DFT results

[HSE06 hybrid DFT] wurtzite ZnO in P63mc, Zn-site Tc, charge +3, spin 1, about C3v symmetry, nucleus: Zn with 4 O at 1.95 to 2.09 Å, 3.45 Å from the atom with the most spin, mean of 3 alike (remark: the isotropic part lacks core polarization): isotropic part of the zinc-67 hyperfine coupling = 2.86 MHz, ⁶⁷Zn anisotropic hyperfine constant b (A∥ = a + 2b) = 0.39 MHz